Calculated properties

At the PET-OMat-S (machine-learned potential) level, Ga3Al2N3SbAs (Cm) shows a G_Hill of 49.50 GPa, a modulus of elasticity (Hill average) of 127.2 GPa, a max. Γ phonon freq. (computed cell) of 593.7 cm^-1, a νH of 0.284, a speed of sound (longitudinal, polycrystalline) of 5.626 km/s and a transverse elastic wave velocity in the polycrystal of 3.087 km/s.

At the PBEsol level, a thin (001)-oriented layer of NdTe (neodymium monotelluride) (ca. 10 Å thick, outermost neodymium exchanged for manganese) shows a WF of 4.45 eV.

At the HSE06 level, Nb5Mo (C2/m) shows a calculated Eg of 0.00 eV.

At the r2SCAN level, BeCd3Te2Se2 (Cmm2) shows a conduction-band effective mass of 0.13 m_e.

At the LDA level, a NiAlP(110) slab (F-43m) (t_film = 15.4 Å) shows a D(E) averaged from about 0.2 eV below to about 0.2 eV above EF of 0.213 states/eV per atom.

According to vdW-DF-cx, TiPt2Se3Te3 (P3m1) has a D(E) averaged from about 0.4 eV below to about 0.4 eV above EF of 0.488 states/eV per atom, a spin polarization near the Fermi level of 24.12 % and a maximum atom-resolved spin moment of 0.366 μ_B.

At the PBEsol level, a LaPd7As2(100) slab (I4/mmm) (t_film = 4.1 Å) (remark: doubtful) shows a D(E) averaged from about 0.2 eV below to about 0.2 eV above EF of 0.638 states/eV per atom.

At the PET-OMat-S (machine-learned potential) level, Ir4Co (R-3m) shows a G_Hill of 188.1 GPa, a modulus of elasticity (Hill average) of 465.4 GPa, an elastic stiffness c11 of 587.4 GPa, an elastic stiffness c12 of 168.6 GPa, an elastic stiffness c13 of 141.7 GPa and an elastic stiffness c33 of 578.4 GPa.

At the PBEsol level, YbPdPt4 (Cmmm) (remark: doubtful: two programs disagree under PBEsol) shows a formation enthalpy of -0.55 eV/atom.

At the r2SCAN+rVV10 level, a neutral Mg vacancy (site 1 of 5) in Mg13Co (C2/m) (28-atom cell) shows a D(E) averaged from about 0.4 eV below to about 0.4 eV above EF of 0.419 states/eV per atom.

According to optB88-vdW, CaMgNbN3 (C2) has a calculated Eg of 1.16 eV.

At the HSE06 level, Pt2CuAl (Pmmm) shows a D(E) averaged from about 0.4 eV below to about 0.4 eV above EF of 0.175 states/eV per atom.

According to SevenNet-0+D3(BJ) (machine-learned potential), a neutral missing phosphorus atom (v_{P}) (site 4 of 5) in In3Al3P5Sb (Cm) (relative to the pure elements, supercell of 36 atoms) has a defect formation enthalpy ΔHf of 2.39 eV.

At the r2SCAN-L level, HfZr2S3Te3 (P1) (remark: doubtful: it includes the strain energy of another functional's geometry) shows a formation enthalpy of -1.36 eV/atom.

According to PBEsol, a neutral missing nitrogen atom (v_{N}) (next to 1 Ga) in In2Ga2N3As (R3m) (32 atoms per supercell) has a D(E) averaged from about 0.4 eV below to about 0.4 eV above EF of 0.137 states/eV per atom.

According to rigid-ion Morse (force field), ZnSnO3 (zinc tin trioxide) (R32) has an elastic stiffness c44 of 74.65 GPa and a νH of 0.296.

According to MACE-MPA-0 (machine-learned potential), substitutional titanium on the germanium site (Ti_{Ge}) in GeS2 (germanium(IV) sulfide) (I-42d) (substituted fraction x = 1/10) has a substitution energy E_sub of -2.10 eV.

According to PBEsol+DMFT, CuClI (C2/m) has a maximum PM-phase persistent d-shell moment of 0.009 μ_B, a largest unscreened (instantaneous) d-shell local moment of 0.290 μ_B and a quasiparticle mass renormalisation of 1.002.

At the r2SCAN level, a neutral Ti vacancy (site 2 of 4) in Ti9InAl2 (P4/mmm) (24-atom cell) shows an average displacement of first-nearest-neighbor atoms away from the defect site of -0.001 Å and a largest host-atom relaxation distance of 0.051 Å.

According to r2SCAN, an AgCu2(11-20) slab (P-3m1) (t_film = 4.0 Å) has a WF of 4.33 eV.

At the HSE06 level, Zr7TaHg8 (C2/m) (distant dopant pair) shows a D(E) averaged from about 0.4 eV below to about 0.4 eV above EF of 0.714 states/eV per atom.

At the PBEsol level, substitutional germanium on the gallium site (Ge_{Ga}) in CuCd2GaS4 (Cm) (substituted fraction x = 1/4) shows a substitution energy E_sub of 1.40 eV.

At the r2SCAN+D3(BJ) level, Ga2TeS4 (C2/m) shows a D_calc of 4.018 g/cm^3, an average nearest-neighbor distance of 2.317 Å, a lattice parameter a of 11.84 Å, a cell parameter along the b axis of 3.723 Å, a c of 9.085 Å and a cell angle beta (conventional cell) of 125.3 °.

According to r2SCAN, substitutional germanium on the nickel site (Ge_{Ni}) in Zr3NiO (Cmcm) (substituted fraction x = 1/6) has a D(E) averaged from about 0.4 eV below to about 0.4 eV above EF of 0.671 states/eV per atom.

At the PBEsol level, a CoNi4(100) slab (I4/m) (t_film = 8.2 Å) shows a WF of 4.71 eV.

At the r2SCAN-L level, Pt5In (Cmmm) shows a D(E) averaged from about 0.2 eV below to about 0.2 eV above EF of 0.925 states/eV per atom.

According to AM05, Ca4Co8Ga11Ge (Imm2) has a D(E) averaged from about 0.4 eV below to about 0.4 eV above EF of 0.666 states/eV per atom.

At the WC level, a neutral missing zinc atom (v_{Zn}) (site 1 of 3) in ordered Cd0.25Zn0.75Te (P1) (relative to the pure elements, supercell of 32 atoms) (remark: doubtful: it includes the strain energy of another functional's geometry) shows a defect formation enthalpy ΔHf of 2.40 eV.

According to r2SCAN, ordered ZnSe0.2Te0.8 (I-4m2) has a calculated lowest direct band-gap energy E_dir of 1.639 eV.

In the lab, Mo3Ir (Pm-3n) shows a = 4.968 Å (A15). At the r2SCAN level, A15 Mo3Ir shows a lattice parameter a of 4.967 Å.

At the MACE-MPA-0 (machine-learned potential) level, Sr3Co2RhIr3Ge6 (F222) shows a bulk elastic modulus of 76 GPa.

According to r2SCAN+SOC, Ca substituting for Ba in Ba2Cu6P3 (P-62m) (1 in 6) has a D(E) averaged from about 0.4 eV below to about 0.4 eV above EF of 0.204 states/eV per atom.